DFT results

r2SCAN ΔSCF predicts that an Y-for-Ti substitution (Y_{Ti}) in rutile TiO2 (charge -1, atom: O with 2 Ti at 1.89 to 1.90 Å and 1 Y at 2.19 Å, 2.2 Å from the defect) (remark: such values missed their lab check) has an O 1s core-level shift relative to the perfect crystal of -0.19 eV, an initial-state term of ΔEB(O 1s) (defective minus perfect crystal) of -0.32 eV and a final-state relaxation contribution to the O 1s BE shift from the perfect-lattice value of 0.13 eV. r2SCAN ΔSCF predicts that an O atom (neighbours Ga at 1.84 Å (which has 3 O), Zn at 1.90 Å (4 O), In at 2.08 Å (5 O); 2.02 Å from the defect) at an O vacancy holding one H (charge +1; as H on metal; the missing O was bonded to 2 In and 2 Ga; nearest metals Ga at 1.8 Å, Ga at 2.1 Å, In at 2.5 Å, In at 2.5 Å and Zn at 3.2 Å) in amorphous In-Ga-Zn oxide (In:Ga:Zn = 4:2:3) (remark: not checked against measurements; a learned potential made the glass; without the cell's charged background, about 0.2 eV higher per unit of positive charge) has a ΔBE(O 1s) relative to the O mean in the defect-free film of 0.32 eV.